First-principles data

* Sn4Ti6Zr [R-3m]: DFT (r2SCAN) B_0 108 GPa
* Ga2LuPd [Cmcm]: DFT (r2SCAN) B_0 114 GPa
* MgPd5S [P4/mmm]: DFT (r2SCAN) B_0 149 GPa
* CdLiO4V [Cmcm]: r²SCAN+U B_0 97 GPa
* perovskite HoO3V: r²SCAN+U+rVV10 B_0 212 GPa
* B6Co21Ti2 [Fm-3m]: DFT (r2SCAN) B_0 237 GPa
* AuCu3-type Pd3Y: DFT (r2SCAN) B_0 138 GPa
* C3Dy6S2 [C2/m]: DFT (r2SCAN) B_0 95 GPa
* Al3LaNi2 [P6/mmm]: DFT (r2SCAN) B_0 111 GPa
* AlRh4Si3 [R3]: DFT (r2SCAN) B_0 217 GPa
* Mg4NiRh3 [R-3m]: DFT (r2SCAN) B_0 121 GPa
* BiDyRh [P-62m]: r²SCAN+rVV10 B_0 113 GPa
* CdZn4Te5 [I-4]: r²SCAN+rVV10 B_0 50 GPa
* GeLa3Te2 [Immm]: r²SCAN+rVV10 B_0 60 GPa
* Cu3Se4V [I-42m]: DFT (r2SCAN) B_0 75 GPa
* In2Li2Se6Si [Cc]: r²SCAN+rVV10 B_0 28 GPa
* Ba3Ga3N5 [C2/c]: DFT-PBEsol B_0 84 GPa
* SiY2 [Cmcm]: DFT (r2SCAN) B_0 63 GPa
* Hf2LaN3 [P-3m1]: DFT (r2SCAN) B_0 204 GPa
* ZrWSi [Pnma]: DFT (r2SCAN) B_0 200 GPa
* La2O5Zr [Pnma]: DFT (r2SCAN) B_0 144 GPa
* HfNi2Rh [P4/mmm]: DFT-PBEsol B_0 216 GPa
* La3Sn4 [Cmcm]: DFT-PBEsol B_0 60 GPa
* Gd8InAl7O24 [P-1]: DFT (r2SCAN) B_0 199 GPa
* As2K2PPt4 [I-4m2]: DFT (r2SCAN) B_0 106 GPa
* ordered Sn0.5Ge0.5O2 [Cmmm]: DFT (r2SCAN) B_0 230 GPa
* InPtSr [Pnma]: r²SCAN+rVV10 B_0 74 GPa
* Mn3Pt12In [P4/mmm]: DFT (r2SCAN) B_0 225 GPa
* As2CdGeK [P-1]: r²SCAN+rVV10 B_0 29 GPa
* Ge3LaRh6Si [P-6m2]: DFT (r2SCAN) B_0 195 GPa
* rock-salt SnTe [Fm-3m]: DFT (r2SCAN) B_0 44 GPa; vs experiment: bulk modulus = 42 GPa (NaCl type, mean cation polyhedral modulus, equals crystal's by symmetry)
* AgP2SbTe6 [R-3]: r²SCAN+rVV10 B_0 25 GPa